Simulation summary

According to r²SCAN + SOC, Rb4K3AgF8 (space group R-3m) has a valence-band spin splitting Δv of 0.00 meV, an α (VB spin splitting) of 0.00 eV Å, a SOC-induced conduction-band spin splitting of 0.00 meV and a spin-splitting parameter α of the conduction band of 0.00 eV Å.

At the r2SCAN level, SrSiAs2O8 (space group C2/m, monoclinic) shows an effective mass of electrons of 0.48 m_0.